With optB88-vdW//r2SCAN+rVV10, we obtain for the reaction [C11H19O2]* + MoCl5 → Cl* + [C11H19O2]MoCl4 at a full inhibitor layer of 2,2,6,6-tetramethyl-3,5-heptanedione (enol) (bound by Hthd + NH2* → C11H19O2* + NH3; 1.7 per nm²), less one molecule per cell, on a-Si3N4 slab terminated by NH2 (4.3 nm⁻²) and NH (4.3 nm⁻²) (1.16 nm² cell) (remark: not checked against measurements; a higher saddle may lie on the way; from a constrained structure, not a true saddle; its edge-sharing tetrahedra may be unusually reactive; one patch of a glass that a learned potential made; the reference layer relaxed to a lower form; the slab has a lower form) a transition-state level, with the zero of energy at the separated reactants of 2.25 eV.

Calculations on the reaction AlMe2(OiPr) → AlMe(OiPr)* + Me* (AlMe2(OiPr) = isopropoxodimethylaluminium) at a full inhibitor layer of acetic acid (bound by AcOH → C2H3O2* + ½ H2; 6.7 per nm²) on bare (111) face of copper (1.48 nm² cell) with rev-vdW-DF2//r2SCAN+rVV10 (remark: not checked against measurements; a higher saddle may lie on the way; an unconfirmed saddle; the inhibitors move aside, over an unknown barrier) yield a transition-state level, with the zero of energy at the separated reactants of 0.72 eV, an activation barrier from the adsorbed state of 1.14 eV and a change in transition-state energy due to the inhibitor (inhibited − uninhibited, most favorable site on each) of 1.46 eV.

Calculations on the reaction O-[C8H11O2Si]* + Hf(NMe2)4 → O-Hf(NMe2)3* + [C8H11O2Si]NMe2 (Hf(NMe2)4 = tetrakis(dimethylamido)hafnium) at a full inhibitor layer of trimethoxy(phenyl)silane (bound by SiPh(OMe)3 + H* → SiC8H11O2* + CH4O; 2.1 per nm²) on amorphous SiO2 surface bearing 4.1 OH groups per nm² (1.45 nm² cell) with r2SCAN+rVV10 (remark: not checked against measurements; one patch of a glass that a learned potential made; the slab has a lower form) yield a transition-state level, with the zero of energy at the separated reactants of 0.47 eV, an activation barrier from the adsorbed state of 1.34 eV, a ΔE, separated reactants → adsorbed products of -0.33 eV and a reaction energy from the separated reactants to the separated products of -0.53 eV.

Calculations on the reaction Si-H + HBr → Si-Br + H2 of one molecule with one Si-H bond in hydrogenated amorphous silicon nitride (a-SiN:H, 20 at.% H, Si44N62H26 supercell) (at one 1.48 Å bond picked for a low product, with the attacked Si bonded to 1 H and 3 N, and the leaving H to 1 Si) with PBE0-D3(BJ) on r2SCAN+rVV10 geometries (remark: barely checked against measurements; the glass is a bond-switching model; probably about 0.2 eV too low, to judge by coupled cluster on molecules) yield an E(TS) − E(free molecule) − E(empty glass) of 0.88 eV and a barrier height from the molecule's lowest-energy configuration adjacent to the bond of 1.67 eV.

With HSE06-D3(BJ)//r2SCAN+rVV10, we obtain for the reaction O-[C3H9Si]* + Hf(NMe2)4 → O-Hf(NMe2)3* + [C3H9Si]NMe2 (Hf(NMe2)4 = tetrakis(dimethylamido)hafnium) at a full inhibitor layer of (dimethylamino)trimethylsilane (bound by SiMe3(NMe2) + H* → SiC3H9* + C2H7N; 3.0 per nm²), less one molecule per cell, on hydroxylated monoclinic ZrO2 (-111) surface with a bridging OH density of 4.5 nm⁻² (1.33 nm² cell) (remark: not checked against measurements; from a constrained structure, not a true saddle) a transition-state level, with the zero of energy at the separated reactants of 0.90 eV and an activation barrier from the adsorbed state of 1.92 eV.

Calculations on the reaction Mo(CO)6 → Mo(CO)5* + CO at a full inhibitor layer of hexanethiol (bound by HexSH + OH* → C6H13S* + H2O; 4.5 per nm²), less one molecule per cell, on amorphous Al2O3 surface bearing 7.2 OH groups per nm² (1.11 nm² cell) with HSE06-D3(BJ)//r2SCAN+rVV10 (remark: not checked against measurements; from a constrained structure, not a true saddle; one patch of a glass that a learned potential made; the slab has a lower form) yield a transition-state level, with the zero of energy at the separated reactants of 2.07 eV and an activation barrier from the adsorbed state of 2.65 eV.

With r2SCAN+rVV10, we obtain for the reaction [C4H9S]* + Ru(EtCp)2 → EtCp* + [C4H9S]Ru(EtCp) (Ru(EtCp)2 = bis(ethylcyclopentadienyl)ruthenium) at a full inhibitor layer of butanethiol (bound by BuSH + OH* → C4H9S* + H2O; 3.3 per nm²), less one molecule per cell, on amorphous HfO2 surface bearing 6.7 OH groups per nm² (1.19 nm² cell) (remark: not checked against measurements; a lower path may exist; from a constrained structure, not a true saddle; one patch of a glass that a learned potential made; the constraint may raise the top; the true top may be higher) a transition-state level, with the zero of energy at the separated reactants of 2.85 eV and an activation barrier from the adsorbed state of 3.91 eV.

With optB88-vdW//r2SCAN+rVV10, we obtain for the reaction AlEt3 → C6H14Al* + H* (by C-H scission; AlEt3 = triethylaluminium) at a full inhibitor layer of butanethiol (bound by BuSH → C4H9S* + ½ H2; 5.9 per nm²), less one molecule per cell, on bare (110) face of molybdenum (1.54 nm² cell) (remark: not checked against measurements; an unconfirmed saddle; the inhibitors move aside, over an unknown barrier; the top may be a constrained point on the way into the layer) a transition-state level, with the zero of energy at the separated reactants of 1.41 eV, an activation barrier from the adsorbed state of 2.20 eV and a change in transition-state energy due to the inhibitor (inhibited − uninhibited, most favorable site on each) of 3.14 eV.